PBEsol run on NaLiPb2Cl6 (R3, No. 146) finished: frequency of the lowest Γ-point optical mode (negative values denote imaginary frequencies) = 52.75 1/cm, one-third of the trace of the high-frequency dielectric tensor = 3.819, orientationally averaged refractive index in the long-wavelength limit = 1.954, refractive index difference ne − no = -0.019
rVV10 run on C3H5AuClN (P21/m, No. 11), at 0.5 GPa finished: frequency of the lowest Γ-point optical mode (negative values denote imaginary frequencies) = 33.68 1/cm
MACE-MPA-0 (machine-learned potential) run on calcium metaniobate (C2/m, No. 12) finished: frequency of the lowest Γ-point optical mode (negative values denote imaginary frequencies) = 123.8 1/cm
MACE-MPA-0 (machine-learned potential) run on Nb3Pd4 (I4/mmm) finished: frequency of the lowest Γ-point optical mode (negative values denote imaginary frequencies) = 68.61 1/cm
PET-MAD-S 1.6 (machine-learned potential) run on MgHg2SSe2 (Cmc21, No. 36) finished: frequency of the lowest Γ-point optical mode (negative values denote imaginary frequencies) = 20.54 1/cm
PBEsol run on Sr2YFeO6 (Fm-3m, No. 225) finished: frequency of the lowest Γ-point optical mode (negative values denote imaginary frequencies) = -131.3 1/cm
MACE-MPA-0 (machine-learned potential) run on Ba3P2O2S6 (P-3m1, No. 164) finished: frequency of the lowest Γ-point optical mode (negative values denote imaginary frequencies) = -31.45 1/cm
LDA run on CoCu3 (I4/mmm, No. 139) finished: frequency of the lowest Γ-point optical mode (negative values denote imaginary frequencies) = 198.2 1/cm
SevenNet-0 (machine-learned potential) run on YAuPb (P63/mmc, No. 194) (remark: doubtful: it relaxed to a cell whose proportions differ from the given one's by over 8%) finished: frequency of the lowest Γ-point optical mode (negative values denote imaginary frequencies) = -46.05 1/cm
HSE06+D3(BJ) run on C20H20S2 (P-1), at 2 GPa finished: frequency of the lowest Γ-point optical mode (negative values denote imaginary frequencies) = 48.90 1/cm
SevenNet-0 (machine-learned potential) run on FeCoAl (I4mm, No. 107) (remark: doubtful: it relaxed to a cell whose proportions differ from the given one's by over 8%) finished: frequency of the lowest Γ-point optical mode (negative values denote imaginary frequencies) = 194.1 1/cm
r2SCAN+D3(BJ) run on C20H14N2O8 (P-1, No. 2), at 4 GPa finished: frequency of the lowest Γ-point optical mode (negative values denote imaginary frequencies) = 57.92 1/cm
PBEsol run on Y2W (I4/mmm, No. 139) finished: frequency of the lowest Γ-point optical mode (negative values denote imaginary frequencies) = 100.8 1/cm
PET-OMat-S (machine-learned potential) run on Ca2Rh (Pnma, No. 62) finished: frequency of the lowest Γ-point optical mode (negative values denote imaginary frequencies) = 44.79 1/cm
r2SCAN run on Y2RuNiGe4 (Amm2, No. 38) finished: frequency of the lowest Γ-point optical mode (negative values denote imaginary frequencies) = 40.55 1/cm
rVV10 run on C51H33Cl3O4S4 (P1, No. 1), at 2 GPa finished: frequency of the lowest Γ-point optical mode (negative values denote imaginary frequencies) = 44.71 1/cm